Calculated properties

When Fe9Ir7 (space group Pm-3m) (double counting: fixed, kelvin: 600) is calculated with PBEsol+DMFT at 600 K with a fixed double counting, paramagnetic, the paramagnetic DMFT band gap is 0.0 eV, the DMFT long-time local moment along one axis in the paramagnetic state, maximum over sites is 2.6 Bohr magnetons and the maximum instantaneous local moment along a single axis (DMFT) is 2.79 Bohr magnetons. We ran r2SCAN+rVV10 on Li(NH3)Cl (space group P21) and found that its V/N is 11 Å3/atom.